Calculations on Si₂H₆ adsorbed on Cl-terminated Ge(100)-(2×1) with one Cl per dimer atom (coverage 0.78 per nm², reacted: split into SiH3Cl (with Cl from the surface, unbound) and SiH3 (on Ge), 1 Si-Si bond opened) with HSE06-D3//r2SCAN+rVV10 (remark: not checked against measurements; other products may be lower) yield a reactive adsorption energy from the gas (negative if exothermic) of -1.10 eV.

With HSE06 ΔSCF on r2SCAN+rVV10 geometries, we obtain for a surface O atom (bonded to Si, and to Si of the adsorbate; 0.3 Å below the adsorbate-free surface's top heavy atom) beside the adsorbed product of the step O-SiMe3* + O3 → O-SiMe2(CH2-OOOH)* (earlier: SiMe3(NMe2) binds at O-H and loses NMe2 as HNMe2) on (101) surface of α-cristobalite SiO₂ with a single-silanol density of 4.9 nm⁻² (surface coverage 0.61 nm⁻²) (remark: its lab check passed, but had no case like this; the product may have lower forms) an O 1s core-level binding energy (CLBE, from the surface's pre-adsorption vacuum level, aligned to one measured peak) of 537.56 eV and an O 1s CLS relative to the substrate component of -0.39 eV.

With r2SCAN ΔSCF, we obtain for an O atom (neighbours Ga at 1.88 Å (which has 5 O), Ga at 1.88 Å (4 O), Ga at 1.97 Å (5 O)) in a-GaZnO (Ga:Zn = 5:1) (quenched sample no. 1, free of defects) (remark: not checked against measurements; a learned potential made the glass) a XPS chemical shift ΔEb of the O 1s level relative to its mean in the defect-free film of 0.29 eV.

With ωB97M-V//r2SCAN+rVV10, we obtain for GeCl₄/Si(100)-(2×1) with OH and H on opposite ends of each dimer and every OH on the same side of the row (molecular adsorbate, areal density 0.85 nm⁻²) (remark: not checked against measurements; the clean slab may have lower forms; at best metastable, as a reacted form is lower in r2SCAN+rVV10) an adsorption energy (negative if bound) of -0.43 eV.

With harmonic transition-state theory on rev-vdW-DF2, we obtain for the elementary step SiH₃F* + * → SiH₃* + F* on Ir(211) (remark: this method missed its lab check on barriers; the path may rise further; it probably has a faster way to split; only an estimate, as no saddle converged; a reactant or product has no intact minimum; further bonds break past the saddle) a 200 °C forward rate constant, log10(k/s⁻¹) of 9.7, a 300 °C forward rate constant, log10(k/s⁻¹) of 10.0, a 400 °C forward rate constant, log10(k/s⁻¹) of 10.2 and a log10 of the reaction probability per incident gas molecule at 300 °C of -2.2.

With HISS, we obtain for O vacancy with added H near the amorphous Al₂O₃/amorphous InGaZn₄O₇ interface (6.4 Å into the a-InGaZn₄O₇ from interface 1) (remark: one site in one model; a lower structure may be missing; the passivant doesn't stay bonded at the defect; includes a wider rearrangement of the stack; not checked against measurements) an Eb(H) at constant q = +2 (vs. free H atom, Eb > 0 means bound) of 3.00 eV, a binding energy of H relative to a free H atom (positive if bound), Fermi level at the VBM of amorphous InGaZn₄O₇ of 5.94 eV and an energy released on binding a free H atom, with the Fermi level at mid-gap of amorphous InGaZn₄O₇ of 4.24 eV.

With r2SCAN+rVV10//rev-vdW-DF2, we obtain for CH₃NH* → CH₃* + NH* on the Sc/Si-terminated ScSi(010) surface (lattice parameters c < a < b) (remark: the same calculation in rev-vdW-DF2 missed its lab check) an ETS − EIS, with the adsorbed reactant as initial state of 1.97 eV.

With r2SCAN+rVV10, we obtain for a Hf atom (bonded to 4 F, and to O of the surface) of intact adsorbed HfF4 on TiN(111) with a complete O monolayer at the would-be N positions and 1/3 ML of H bound to O (surface coverage 1.08 nm⁻²) (remark: an idealized termination) a smallest bonded Hf–F distance of 1.90 Å, a Hf-F bond length (max) of 1.94 Å, an adsorbate–substrate bond distance d(Hf–O) of 2.22 Å and a height along the surface normal, measured from the adsorbate-free slab's topmost heavy atom of 2.3 Å.

Calculations on F adlayer on the Si-terminated Mo₅Si₃(110) surface (simulation cell of 1.01 nm² in the surface plane) with rev-vdW-DF2 (remark: not checked against measurements) yield an integral formation energy per adsorbate at 1.0 nm⁻², referred to gaseous F₂ of -3.87 eV, an integral formation energy per adsorbate at 4.0 nm⁻², referred to gaseous F₂ of -3.81 eV, an integral formation energy per adsorbate at 6.0 nm⁻², referred to gaseous F₂ of -3.78 eV, an integral formation energy per adsorbate at 8.0 nm⁻², referred to gaseous F₂ of -3.73 eV, an integral formation energy per adsorbate at 9.9 nm⁻², referred to gaseous F₂ of -3.70 eV and an integral formation energy per adsorbate at 11.9 nm⁻², referred to gaseous F₂ of -3.66 eV.

With DFT (r2SCAN), we obtain for interstitial hydrogen near the HfO₂/Si(001) heterointerface (3.7 Å into Si from interface 1, upper Si(001)/HfO₂ interface, 2 Si bonds at q = +1, 1 Si bonds at q = -1) (remark: one site in one model; a metastable level in HSE06; the same calculation in HSE06 missed its lab check) an ε(+1/0) − E_VBM, Si of 0.52 eV.

With DFT (LDA), we obtain for a 5-layer stack of MoS2 in AbA BcB CaC BcB AbA stacking (stacking order: bottom → top, anions: uppercase) (remark: not checked against measurements; the LDA lacks long-range dispersion) a per-interface interlayer cohesive energy of 12.60 meV Å⁻².

With r2SCAN+rVV10 with HSE06 band edges, we obtain for interstitial Co in 2H-WSe₂ (remark: a lower state may be missing; less sure for a partly filled d or f shell; a charge may not be stable) a (+/0) thermodynamic transition level above the valence band edge of 0.79 eV, a (+/0) thermodynamic transition level below the conduction band edge of 0.71 eV, a (0/-) thermodynamic transition level above the valence band edge of 0.95 eV and a (0/-) thermodynamic transition level below the conduction band edge of 0.55 eV.